Simulation summary

Formula  Space group  Method  Remark  Formation energy referenced to the P3̄m1 phases of PdTe₂ and HfTe₂ [meV atom⁻¹]
PdHf₂Te₆  R3̄  DFT (PBEsol)  doubtful: the cell and its end members may not have kept one structure  95.09